DFT results

LDA (VWN) run on V2Ru4GaSi (P42/mmc) (remark: doubtful: it includes the strain energy of another functional's geometry) finished: mixing energy relative to VRu2Ga and VRu2Si in the P42/mmc structure = -19.39 meV/atom